First-principles data

At the HSE06 on r²SCAN geometries level, an In atom (bonded to 6 O; 2.73 Å from the defect) at two interstitial H from a split H2 (charge 0; as one H on metal and a hydroxyl; the metals nearest to either H are In at 1.9 Å, In at 2.0 Å, In at 2.5 Å, In at 2.6 Å and In at 2.7 Å) in amorphous In-Ga-Zn-O (In:Ga:Zn = 10:1:1) (remark: such values missed their lab check, which had only other elements; a learned potential made the glass) shows a ¹¹⁵In quadrupole coupling C_Q (eQV_zz/h) of 247 MHz.
At the r²SCAN+rVV10//rev-vdW-DF2 level, SiHBr3_ads → SiBr3_ads + H_ads on silicon-terminated Mo5Si3(110) (remark: not checked against measurements) shows a ΔE_rxn (species adsorbed separately) of -1.22 eV.
At the DD-r²SCAN level, a W–Sn defect pair (W_Hf–Sn_Hf) in monoclinic HfO2 (P21/c) (in its lowest form at each charge) (remark: its two charges lie on unlike sites or axes; not checked against measurements) shows a charge-state transition level (2+/+) referenced to the VBM of 3.27 eV, a shift per unit pressure of the (+2/+1) defect level measured from the valence band edge, E_T − E_V of 3 meV/GPa and a rate of change with pressure of E_C − E_T for the (+2/+1) level of 5 meV/GPa.
At the HISS level, N on B's site in h-BN (P63/mmc) (net spin 0 μB at charge 0 and 1 μB at charge -1) (remark: a lower electronic state was found; the same atoms are lower as another defect; from an extrapolated curve; such values missed their lab check) shows an E_rel (q = -1, from the q = 0 geometry) of 2.81 eV.
According to rev-vdW-DF2, CH3Br adsorbed on a Si-terminated ZrSi2(021) slab (axes c < a < b) (remark: this method missed its lab check) has an adsorption energy E_ads (negative = bound) of -0.59 eV and a formation energy taking CH4(g), HBr(g) and H2(g) as reference states of 0.17 eV.
According to PBEsol ΔSCF on r²SCAN geometries, a H–F defect pair (H_i–F_O) in α-SnO (charge 0, atom: Sn with 1 H at 1.93 Å and 3 O at 2.23 to 2.26 Å, 1.9 Å from the defect) (remark: such values missed their lab check, which had only other elements) has a Sn 3d core-level shift relative to the perfect crystal of -0.27 eV.
According to DD-PBE0 on HSE06 geometries, Mo incorporated on the Ge sublattice (Mo_Ge) in tetragonal GeO2 (charge +1, spin 1/2, about D2h symmetry, nucleus: Mo with 6 O at 1.92 to 1.94 Å, part of the defect and with the most spin) has a net spin within the atom's Voronoi cell of 0.821 electrons.
According to HSE06, a Nb–In defect pair (Nb_Sn–In_Sn) in rutile SnO2 (charge +1, spin 1/2, about Cs symmetry, nucleus: O with 2 Sn at 2.16 to 2.18 Å and 1 In at 2.28 Å, with the most spin) has an a_iso(¹⁷O) of -51.8 MHz, an A_dip(¹⁷O) (A∥ = A_iso + 2A_dip) of -131 MHz, a nuclear quadrupole coupling constant of ¹⁷O of -13.5 MHz, a nuclear quadrupole coupling asymmetry η of 0.27, a net spin within the atom's Voronoi cell of 0.897 electrons and a l = 0 projected spin population in the atom's PAW sphere of 0.013 electrons.